{"compound": "SiO2", "system": "recoiling Si atom, α-quartz structure, bonded to 4 O, 180-atom cell at 0 K, kicked about 3° off [11-20], 56° from pointing at a bonded neighbour, on a line that passes 0.3 Å from the Si atom 4.9 Å ahead", "method": "r2SCAN molecular dynamics", "remark": "this method missed its lab check in oxides; may depend on what counts as a vacant site", "threshold displacement energy for Frenkel pair formation (not necessarily involving the struck atom) [eV]": 41.0}
{"compound": "o-hafnium oxide", "space_group": "Pca2₁", "system": "substitutional titanium impurity at the hafnium site, charge +1, spin 1/2, about C1 symmetry, nucleus: Hf with 7 O at 2.03 to 2.26 Å, 2.26 Å from the atom with the most spin", "method": "DD-PBE0 on HSE06 geometries", "remark": "a lower, rearranged state exists; the electron may be partly the host's own", "local spin population from Voronoi analysis [electrons]": -0.004}
{"compound": "Si(001)-(2×1) surface terminated with hydrogen except at the reaction site", "system": "band of the Si-B stretch of BH2 bonded to Ge and Si (one mode per cell) at the reacting site after the step BH3(g) → BH2* + H* (at the two atoms of one dimer (bare Si and bare Ge)), 2.4 nm² cell", "method": "rev-vdW-DF2", "remark": "other bonds also changed, which the equation doesn't show; the product may have lower forms", "average length of the stretching bonds [angstrom]": 2.090}
{"compound": "monoclinic zirconia", "space_group": "P2₁/c", "system": "substitutional tungsten impurity at the zirconium site, charge 0, spin 1, about C1 symmetry, nucleus: O with 2 Zr at 2.05 to 2.13 Å and 1 W at 2.06 Å, 2.06 Å from the atom with the most spin", "method": "HSE", "local p-channel spin population (PAW-sphere projection) [electrons]": 0.022}